Formula	Symmetry	Case	Theory	Site-averaged isomer shift δIS (rel. to Ru metal) [mm/s]
TaRu3	I4/mmm, #139	99Ru Mössbauer spectrum	r2SCAN	0.02